* wurtzite GaN (P63mc), Fe on Ga's site next to Zn on Ga's site, charge -1, spin 5/2, about Cs symmetry, nucleus: Zn with 4 N at 2.02 to 2.03 Å, part of the defect, 3.17 Å from the atom with the most spin: HSE06 (remark: the isotropic part lacks core polarization) ⁶⁷Zn principal hyperfine coupling constant (smallest in magnitude) 0.37 MHz, intermediate-magnitude principal value of the ⁶⁷Zn hyperfine tensor 0.73 MHz, largest-magnitude principal value of the ⁶⁷Zn hyperfine tensor 1.55 MHz
* ZnO, technetium incorporated on the zinc sublattice, charge +2, spin 1/2, about Cs symmetry, nucleus: Zn with 4 O at 1.92 to 2.10 Å, 3.04 Å from the atom with the most spin, mean of 2 alike: HSE06 (remark: the ground state is unsure; the isotropic part lacks core polarization) ⁶⁷Zn principal hyperfine coupling constant (smallest in magnitude) 3.51 MHz, intermediate-magnitude principal value of the ⁶⁷Zn hyperfine tensor 3.57 MHz, largest-magnitude principal value of the ⁶⁷Zn hyperfine tensor 4.28 MHz